First-principles data

revPBE predicts that CsPbI₂Br (Pmmm) (initially P21/m) (remark: doubtful: it includes the strain energy of another functional's geometry) has a structural energy difference relative to the Pmmm form of -0.11 meV/atom.